1. LaScGa2 [P4/mmm, no. 123]: HSE06 hybrid DFT c33 118.7 GPa, c44 57.15 GPa, VRH Poisson's ratio 0.264
2. Sr9Sn3O2 [P-3m1, no. 164]: DFT (PBEsol) c33 83.00 GPa, c44 28.62 GPa, VRH Poisson's ratio 0.183
3. Y6NiGe2 [P-62m, no. 189]: DFT (PBEsol) c33 90.88 GPa, c44 42.43 GPa, highest Gamma-point phonon wavenumber of the calculated cell 174.7 cm^-1, VRH Poisson's ratio 0.317, longitudinal acoustic velocity (polycrystalline average) 4.272 km s⁻¹, polycrystalline transverse sound velocity 2.212 km s⁻¹
4. Nb2W2S7Te [P3m1]: HSE06+D3(BJ) c33 90.35 GPa, c44 16.67 GPa, VRH Poisson's ratio 0.316
5. Sc2AsPO6 [R3m, no. 160]: DFT (PBEsol) c33 86.78 GPa, c44 21.10 GPa, highest Gamma-point phonon wavenumber of the calculated cell 830.6 cm^-1, E_mix (ref. ScAsO3 and ScPO3, both R3m) 4.379 meV/atom, VRH Poisson's ratio 0.361, longitudinal acoustic velocity (polycrystalline average) 6.152 km s⁻¹
6. CaAgCuSi2 [I-4m2, no. 119]: DFT (PBEsol) c33 181.6 GPa, c44 55.33 GPa, VRH Poisson's ratio 0.276, longitudinal acoustic velocity (polycrystalline average) 5.612 km s⁻¹, polycrystalline transverse sound velocity 3.120 km s⁻¹, ΘD (elastic) 401.0 K
7. Pd6SnTe2 [P-62m, no. 189]: DFT (PBEsol) c33 145.9 GPa, c44 24.17 GPa, VRH Poisson's ratio 0.410, longitudinal acoustic velocity (polycrystalline average) 4.082 km s⁻¹, polycrystalline transverse sound velocity 1.595 km s⁻¹, ΘD (elastic) 208.6 K
8. Sc3Ru2Ni [P4/mmm, no. 123]: DFT (PBEsol) c33 247.3 GPa, c44 51.57 GPa, VRH Poisson's ratio 0.304, longitudinal acoustic velocity (polycrystalline average) 5.710 km s⁻¹, polycrystalline transverse sound velocity 3.032 km s⁻¹, ΘD (elastic) 403.2 K
9. LaSc2Al3 [P4/mmm]: DFT (PBEsol) c33 98.90 GPa, c44 72.55 GPa, VRH Poisson's ratio 0.264
10. ZrPt7Ge2 [I4/mmm, no. 139]: DFT (PBEsol) c33 269.7 GPa, c44 79.09 GPa, VRH Poisson's ratio 0.346, longitudinal acoustic velocity (polycrystalline average) 4.405 km s⁻¹, polycrystalline transverse sound velocity 2.140 km s⁻¹, ΘD (elastic) 282.8 K
11. Mg5AgZn2 [I4/mcm, no. 140]: DFT (PBEsol) c33 62.06 GPa, c44 29.34 GPa, VRH Poisson's ratio 0.278
12. AlSiS3 [P-31m, no. 162]: rev-vdW-DF2 c33 36.71 GPa, c44 5.34 GPa, highest Gamma-point phonon wavenumber of the calculated cell 599.6 cm^-1, VRH Poisson's ratio 0.266
13. ScSnTe [P4/nmm]: DFT (PBEsol) c33 118.1 GPa, c44 27.25 GPa, VRH Poisson's ratio 0.257, longitudinal acoustic velocity (polycrystalline average) 4.253 km s⁻¹, polycrystalline transverse sound velocity 2.432 km s⁻¹, ΘD (elastic) 278.1 K
14. ScNi3Ga2 [P6_3/mmc, no. 194]: DFT (PBEsol) c33 210.7 GPa, c44 65.06 GPa, VRH Poisson's ratio 0.298, longitudinal acoustic velocity (polycrystalline average) 5.669 km s⁻¹, polycrystalline transverse sound velocity 3.039 km s⁻¹, ΘD (elastic) 427.5 K
15. CaC6 [P6_3/mmc, no. 194]: HSE06 hybrid DFT c33 110.7 GPa, c44 17.57 GPa, VRH Poisson's ratio 0.234
16. Hf3Ru2Ga [P4/mmm, no. 123]: r2SCAN meta-GGA c33 197.1 GPa, c44 74.08 GPa, VRH Poisson's ratio 0.342, longitudinal acoustic velocity (polycrystalline average) 4.399 km s⁻¹, polycrystalline transverse sound velocity 2.158 km s⁻¹, ΘD (elastic) 279.0 K